r2SCAN run on GePdNi₂Si₂ (space group P4mm), in the PtPdNi₂Si₂ lattice finished: density of states N(E) averaged over approximately E_F ± 0.2 eV = 0.405 states/eV per atom, orientationally averaged unscreened plasma frequency = 5.389 eV, ω_p (basal plane) = 5.250 eV, bare c-axis plasma frequency ω_p,c = 5.656 eV, direction-averaged resistivity scaling figure of merit (ρ_0λ) = 10.65 10⁻¹⁶ Ω m², ρ_0λ within the basal plane = 10.99 10⁻¹⁶ Ω m²
WC run on Ba₂Ga₃Si₃In₂ (space group C2) (remark: doubtful: it includes the strain energy of another functional's geometry) finished: mixing enthalpy with respect to I4mm BaGa₃In and I4mm BaSi₃In = 22.18 meV per atom
r2SCAN+SOC run on TaIr₂Ga (space group I4/mmm) finished: mean atomic volume = 15.0 Å^3/atom
HISS run on 8H-SiC, P = 2 GPa finished: calculated band gap = 3.18 eV [measured: SiC (8H, P63mc) at ambient pressure: band gap = 2.86 eV (indirect, exciton gap)]